Calculated properties

Task: estimate the PBEsol result for Al2Ga2S5Se [C2, monoclinic].
Answer: isotropic aggregate VS 3.220 km s⁻¹ and Debye temperature ΘD from the average sound velocity 408.6 K

Task: estimate the HSE06 result for Au3Ni [P4/mmm, tetragonal] ((001) biaxial strain, ε = -4.5%).
Answer: lowest zone-center optical phonon frequency (negative if imaginary) 60.32 cm⁻¹

Q: What does r2SCAN give for AuInNi2 [F222, orthorhombic]?
A: The density of states N(E) averaged over approximately EF ± 0.4 eV is 0.817 states/eV per atom and the Γ-point frequency of the computational cell's topmost phonon branch is 211.4 cm⁻¹.

Q: What does EAM (force field) give for CoCuAl4 [R-3m]?
A: The lowest zone-center optical phonon frequency (negative if imaginary) is 51.41 cm⁻¹.

Q: What does PET-OMat-S (machine-learned potential) give for As3BIn4P2 [R3m, rhombohedral]?
A: The lowest zone-center optical phonon frequency (negative if imaginary) is 33.78 cm⁻¹.

Q: What does HISS give for HgS [Fm-3m, cubic] (fixed PbS cell)?
A: The calculated electronic band gap is 0.00 eV.
In experiments on unstrained HgS (red HgS, P3121), the band gap is 2.1 eV.

Q: What does PBEsol give for ScTi2PdN [I4/mcm]?
A: The bulk modulus is 174 GPa.

Q: What does HSE06 give for Al5AsNP2Sb [Cm, monoclinic]?
A: The ΔH_mix relative to Al5NAs3Sb (Cm) and Al5NP3Sb (Cm) is 5.423 meV per atom.

Q: What does r2SCAN give for AgHg2InS4 [I-42m, tetragonal] (remark: doubtful: the gap is so narrow that the bands may be inverted)?
A: The electron effective mass m* is 0.05 m_e.

Q: What does PBEsol give for CoMoNb2 [P4/mmm, tetragonal] (uniaxially strained by +3.6% along [001], zero transverse strain)?
A: The lowest zone-center optical phonon frequency (negative if imaginary) is 108.4 cm⁻¹.

Q: What does TM give for cubic perovskite FeO3Sr [Pm-3m, cubic] (ε_[001] = +1.5%, uniaxial)?
A: The atomic volume is 11.2 A^3/atom.

Task: estimate the r2SCAN result for AlLu2Pt2 [Immm, orthorhombic] (fixed Lu2Ni2Al cell).
Answer: mean distance to the closest neighbouring atom 2.595 Å and average distance from the Pt site to its 10 nearest neighbors 2.738 Å